Formula & Method & Remark & 0 K thermochemical threshold energy [eV] \\
\hline
gas-phase ion-pair formation e⁻ + InCl3(NMe3) → InCl2(NMe3)⁺ + Cl⁻ + e⁻ & B2GP-PLYP-D3(BJ)//ωB97X-D3(BJ) & not checked against measurements & 7.23 \\